Calculated properties

According to r2SCAN-D4//ωB97X-D3(BJ), the gas-phase dissociative ionization e⁻ + SiMeBr → SiBr + CH3⁺ + 2 e⁻ (remark: not checked against measurements) has a 0 K thermochemical limit for the reaction of 13.00 eV.
According to CCSD(T)//ωB97X-D3(BJ), the gas-phase dissociative electron attachment e⁻ + B(O)H → BO + H⁻ (remark: not checked against measurements) has a 0 K thermochemical limit for the reaction of 4.02 eV.